First-principles data

We ran DFT (r2SCAN) on an interstitial Mn in p-OSG (SiCOH), CH3/Si = 2/3 (charge state +2, ground-state site in each structural model, averaged over models) (remark: the glass is a bond-switching model) and found that its Bader effective charge of Mn, positive for electron loss is 1.55 e and its total magnetisation is 5 Bohr magnetons.
We ran DFT (r2SCAN) on Mn diffusing by the vacancy mechanism in RuTi [Pm-3m] (replacing ruthenium, with a ruthenium-site vacancy as its partner) and found that its Q_B(Mn, TS) from Bader charge analysis is -0.79 e, its magnetic moment of Mn at the transition state is 0 Bohr magnetons, its relaxation volume at the saddle point is -1.2 Å^3, its minimum Mn-Ti distance at the transition state is 2.47 Å and its minimum Mn-Ru distance at the transition state is 3.04 Å.
We ran DFT (r2SCAN) on Mn migration by the vacancy mechanism in NbC [Fm-3m] (on Nb's site, paired with a vacancy of Nb) and found that its Bader charge of Mn in the lowest-energy configuration is 1.30 e, its m_Mn, lowest-energy state is 3.08 Bohr magnetons, its ground-state relaxation volume is -5.8 Å^3 and its closest Mn-C contact in the lowest-energy structure is 2.09 Å.